TiGeO4 (I-4m2)
functional: HSE06+BSE
exciton binding energy (lowest direct state): 0.566 eV
lowest optically allowed excitonic transition energy: 3.753 eV
589 nm refractive index with excitonic contributions included: 2.292

bronze-phase TiO2, under uniaxial strain of +1% in the [001] direction
functional: HSE06+BSE
exciton binding energy (lowest direct state): 0.530 eV
lowest optically allowed excitonic transition energy: 4.032 eV
589 nm refractive index with excitonic contributions included: 2.452
measured: unstrained TiO2 (phase not stated): refractive index 2.9 (at 488 nm, 298 K); unstrained TiO2 (rutile, P42/mnm): exciton binding energy 4 meV, or 0.004 eV

LiGeTaO5 (#15)
functional: HSE06+BSE
exciton binding energy (lowest direct state): 0.788 eV
lowest optically allowed excitonic transition energy: 4.500 eV
589 nm refractive index with excitonic contributions included: 2.033

rhombohedral TiBaO3
functional: G0W0+BSE
exciton binding energy (lowest direct state): 0.564 eV
589 nm refractive index with excitonic contributions included: 2.342
measured: TiBaO3 (P4mm): refractive index 2.365 (at 546 nm)

AuCs4I2Cl (#10)
functional: HSE06+BSE
exciton binding energy (lowest direct state): 1.408 eV
589 nm refractive index with excitonic contributions included: 2.058

CdSiF6 (Fm-3m), at 16 GPa
functional: HSE06+BSE
exciton binding energy (lowest direct state): 2.065 eV
589 nm refractive index with excitonic contributions included: 1.428

Cu2YLaO4 (#187), SL with (m, n) = (2, 2)
functional: HSE06+BSE
remark: doubtful
exciton binding energy (lowest direct state): 0.955 eV
lowest optically allowed excitonic transition energy: 3.304 eV
589 nm refractive index with excitonic contributions included: 2.327

ZnCs2Cl4 (#139)
functional: HSE06+BSE
exciton binding energy (lowest direct state): 0.886 eV
lowest optically allowed excitonic transition energy: 4.175 eV
589 nm refractive index with excitonic contributions included: 1.857
measured: ZnCs2Cl4 (Pnma): refractive index 1.6 (at 589 nm, greatest principal value)

thortveitite (Sc2Si2O7) (C2/m), -1.2% biaxial strain in the (001) plane
functional: HSE06+BSE
exciton binding energy (lowest direct state): 1.129 eV
lowest optically allowed excitonic transition energy: 5.922 eV
589 nm refractive index with excitonic contributions included: 1.869
measured: unstrained Sc2Si2O7 (thortveitite, C2/m): refractive index 1.793 (single crystal, at 589 nm, middle principal value)

NaIF6 (#148)
functional: HSE06+BSE
exciton binding energy (lowest direct state): 1.929 eV
lowest optically allowed excitonic transition energy: 2.916 eV
589 nm refractive index with excitonic contributions included: 1.845

Li3TaO4 (C2/m), +1% biaxial strain in the (001) plane
functional: HSE06+BSE
exciton binding energy (lowest direct state): 1.080 eV
589 nm refractive index with excitonic contributions included: 2.066

SrO3 (Aea2)
functional: HSE06+BSE
exciton binding energy (lowest direct state): 2.420 eV